| compound | symmetry | system | experiment | method | remark | enthalpy of formation [eV/atom] |
|---|---|---|---|---|---|---|
| Si2CGe | Cm | - | - | DFT-PBEsol | - | 0.18 |
| MnFe2CoNi8 | P4/mmm | - | - | MACE-MPA-0 (machine-learned potential) | - | -0.08 |
| SrCd2Ge2 | I4/mmm | - | - | r2SCAN+rVV10 | doubtful: it includes the strain energy of another functional's geometry | -0.37 |
| WSTe | P-6m2 | - | - | optB88-vdW | doubtful: it includes the strain energy of another functional's geometry | -0.38 |
| In2GaAsSb2 | C2/m | C2 order with 50% unlike pairs | - | TPSS | doubtful: it includes the strain energy of another functional's geometry | 0.02 |
| PbBi2ZrO6 | R3 | R3 order with 20% unlike pairs | - | DFT (LDA) | - | -2.09 |
| NiNbO2F2 | C2/c | - | - | PBE+U | - | -2.45 |
| TiPS3 | R-3 | - | - | DFT-r2SCAN | doubtful: it includes the strain energy of another functional's geometry | -0.83 |
| cubic perovskite yttrium orthoaluminate | - | - | YAlO3 (perovskite, Pnma): formation enthalpy = -3.7589 eV/atom (298 K) | DFT-PBE | - | -3.17 |
| W3MoSe2Te6 | Pm | - | - | r2SCAN+D3(BJ) | - | -0.23 |
| AlCu3 | Pmm2 | - | AlCu3 (phase not stated): formation enthalpy = -16.8 kcal/mol (298 K) | DFT-PBEsol | - | -0.16 |
| NbTi3O8 | C2/m | - | - | LAK | doubtful: it includes the strain energy of another functional's geometry | -3.21 |
| B2 NaCl | Pm-3m | - | NaCl (phase not stated): formation enthalpy = -411 kJ/mol (from Born-Haber cycle sum) | DFT (LDA) | - | -1.89 |
| MnFePtNi | Cmmm | - | - | DFT-r2SCAN | doubtful: it includes the strain energy of another functional's geometry | -0.15 |
| InAl3As3Sb | Ima2 | - | - | SevenNet-0 (machine-learned potential) | - | -0.35 |
| Hf3GeO8 | P4/mmm | - | - | DFT-PBE | - | -2.71 |